Within r2SCAN+rVV10, a lone B ad-atom on Au(100) is found to have a distance to the closest Au atom at the energetically most favorable site of 2.13 Å, an adatom z coordinate at its ground-state site, with the clean surface's topmost atom at z = 0 of 0.24 Å, a Bader charge at the lowest-energy site of 0.45 e and an adatom local spin magnetic moment, magnitude, by Hirshfeld analysis at the energetically most favourable site of 0.00 Bohr magnetons.